DFT results

DFT-r2SCAN gives AgCuGaF6 (space group C2/c) (at 300 K) an upper cut-off frequency enclosing 50% of the integrated spectral thermal conductivity κ(ω) of 44 cm^-1 and an upper cut-off frequency enclosing 90% of the integrated spectral thermal conductivity κ(ω) of 203 cm^-1. DFT-r2SCAN predicts that Y2S3 (space group Pnma) (at 300 K) has an upper cut-off frequency enclosing 50% of the integrated spectral thermal conductivity κ(ω) of 65 cm^-1 and an upper cut-off frequency enclosing 90% of the integrated spectral thermal conductivity κ(ω) of 153 cm^-1. DFT-r2SCAN gives CuZnW2O8 (space group P1) (at 300 K) an upper cut-off frequency enclosing 50% of the integrated spectral thermal conductivity κ(ω) of 58 cm^-1 and an upper cut-off frequency enclosing 90% of the integrated spectral thermal conductivity κ(ω) of 271 cm^-1. DFT-r2SCAN gives PdAl2 (space group Fm-3m) (at 300 K) an upper cut-off frequency enclosing 50% of the integrated spectral thermal conductivity κ(ω) of 73 cm^-1 and an upper cut-off frequency enclosing 90% of the integrated spectral thermal conductivity κ(ω) of 252 cm^-1. DFT-r2SCAN predicts that antifluorite magnesium stannide (at 300 K) has an upper cut-off frequency enclosing 50% of the integrated spectral thermal conductivity κ(ω) of 63 cm^-1 and an upper cut-off frequency enclosing 90% of the integrated spectral thermal conductivity κ(ω) of 185 cm^-1. r2SCAN+rVV10 gives AlGaMgTe$_2$Se$_2$ (space group C2) (at 300 K) an upper cut-off frequency enclosing 50% of the integrated spectral thermal conductivity κ(ω) of 36 cm^-1 and an upper cut-off frequency enclosing 90% of the integrated spectral thermal conductivity κ(ω) of 79 cm^-1. DFT-r2SCAN gives Na$_2$RbBO$_3$ (space group Pmmn) (at 300 K) an upper cut-off frequency enclosing 50% of the integrated spectral thermal conductivity κ(ω) of 56 cm^-1 and an upper cut-off frequency enclosing 90% of the integrated spectral thermal conductivity κ(ω) of 204 cm^-1. DFT-r2SCAN gives Ba2Cu(PO4)2 (space group C2/m) (at 600 K) an upper cut-off frequency enclosing 50% of the integrated spectral thermal conductivity κ(ω) of 50 cm^-1 and an upper cut-off frequency enclosing 90% of the integrated spectral thermal conductivity κ(ω) of 233 cm^-1. DFT-r2SCAN gives YSb$_3$O$_9$ (space group P2$_1$/m) (at 600 K) an upper cut-off frequency enclosing 50% of the integrated spectral thermal conductivity κ(ω) of 77 cm^-1 and an upper cut-off frequency enclosing 90% of the integrated spectral thermal conductivity κ(ω) of 181 cm^-1. DFT-r2SCAN predicts that BiScIn2O6 (space group R3) (at 300 K) has an upper cut-off frequency enclosing 50% of the integrated spectral thermal conductivity κ(ω) of 41 cm^-1 and an upper cut-off frequency enclosing 90% of the integrated spectral thermal conductivity κ(ω) of 144 cm^-1. r2SCAN+rVV10 gives chalcopyrite copper aluminum ditelluride (at 300 K) an upper cut-off frequency enclosing 50% of the integrated spectral thermal conductivity κ(ω) of 33 cm^-1 and an upper cut-off frequency enclosing 90% of the integrated spectral thermal conductivity κ(ω) of 80 cm^-1. r2SCAN+rVV10 predicts that tetragonal Al5AuTe8 (space group P-42m) (at 300 K) has an upper cut-off frequency enclosing 50% of the integrated spectral thermal conductivity κ(ω) of 51 cm^-1 and an upper cut-off frequency enclosing 90% of the integrated spectral thermal conductivity κ(ω) of 137 cm^-1.